Computed values

ωB97X-D3(BJ) gives gaseous CF3CF2CHF2⁺ (doublet, cation of: 1,1,1,2,2,3,3-heptafluoropropane) a zero-point energy of 1.320 eV. ωB97X-D3(BJ) gives gaseous Ni(CO)2(NCMe) (name: (acetonitrile)dicarbonylnickel) a zero-point energy of 1.718 eV. ωB97X-D3(BJ) predicts that gaseous AsBr⁻ (doublet, anion of: arsenic monobromide) has a zero-point energy of 0.016 eV and a harmonic wavenumber of 251 cm-1. ωB97X-D3(BJ) predicts that gaseous 1,3,5-C6H3F3 (name: 1,3,5-trifluorobenzene) has a zero-point energy of 2.089 eV. ωB97X-D3(BJ) predicts that gaseous Y(OH)3⁺ (doublet, cation of: trihydroxoyttrium) has a zero-point energy of 1.011 eV, a lowest harmonic wavenumber of 99 cm-1 and a highest harmonic wavenumber of 3948 cm-1. ωB97X-D3(BJ) predicts that gaseous NbEtCl4⁻ (doublet, anion of: tetrachloro(ethyl)niobium) has a zero-point energy of 1.891 eV. ωB97X-D3(BJ) gives gaseous Si(NMe2)(OMe)2 (name: (dimethylamido)dimethoxosilicon) a zero-point energy of 4.595 eV. ωB97X-D3(BJ) gives gaseous ScS⁺ (singlet, cation of: scandium monosulfide) a zero-point energy of 0.042 eV and a harmonic wavenumber of 675 cm-1.